Computed values

At the r2SCAN+rVV10 level, tetragonal (P42/nmc) Hf0.5Zr0.5O2 with Sc on 6.25% of the cation sites and W on 3.12% of the cation sites (stress-free, one quasi-random Zr15Hf14Sc2WO64 cell) shows a mean Bader charge of Sc of 2.14 e, a mean Bader charge of Hf of 2.74 e, a mean Bader charge of Zr of 2.70 e, a mean Bader charge of W of 3.09 e and a mean Bader charge of O of -1.35 e.
At the rev-vdW-DF2 with HSE06 band edges level, an interstitial oxygen atom (O_i) in InP (indium(III) phosphide) (using elemental reference phases for the atomic chemical potentials) (remark: a lower state may be missing; not checked against measurements) shows a formation energy with Fermi level in mid gap of -1.24 eV and a most stable charge with Fermi level in mid gap of 0.00 e.